Compound	System	Method	WBI between Cr and the donor N atom in the ligand ring	Cr–OH Wiberg bond index	Smallest WBI between Cr and a coordinated water molecule	Largest Wiberg index between chromium and any aqua ligand
aqueous [Cr(CH3N5)(OH)(H2O)4]²⁺ ion	octahedral, quartet, ligand bound by 1 ring N, protonated at ring N; ligand, in any protonation state: 5-aminotetrazolate	ωB97M-V/SMD//B3LYP-D4 with no outer waters	0.41	0.67	0.27	0.33